First-principles data

At the AM05 level, monoclinic Y2In3AlN6 (yttrium indium aluminum nitride) in Cm, No. 8 (remark: doubtful) shows a hole mass (harmonic mean over directions) of 0.710 m_e.
At the PBEsol level, monoclinic Sn4S5Se3 in Cm, No. 8 (remark: doubtful) shows a hole mass (harmonic mean over directions) of 0.547 m_e.
According to r²SCAN+rVV10, rhombohedral Al2SeS in R3m, No. 160 (3 GPa) has a hole mass (harmonic mean over directions) of 0.461 m_e.
At the vdW-DF level, orthorhombic PbZrO3 (lead zirconium oxide) in Amm2, No. 38 (-2% (001) biaxial strain) shows a hole mass (harmonic mean over directions) of 0.625 m_e.
According to r²SCAN, orthorhombic WMo3Te8 (tungsten molybdenum telluride) in Pmm2, No. 25 (remark: doubtful) has a hole mass (harmonic mean over directions) of 1.360 m_e.
According to PBE, orthorhombic Al3GaAs3Sb in Ima2, No. 46 has a hole mass (harmonic mean over directions) of 0.192 m_e.
At the PBEsol level, trigonal ScYAl2O6 (scandium yttrium aluminum oxide) in P-3m1, No. 164 (-0.8% (11-20) biaxial strain) shows a hole mass (harmonic mean over directions) of 1.134 m_e, an energy relative to the unstrained cell of 1.385 meV/atom and a mean in-plane stress, positive in tension of -2.409 GPa.
At the LDA level, tetragonal MgCd2SSe2 in I-4m2, No. 119 shows a hole mass (harmonic mean over directions) of 0.271 m_e.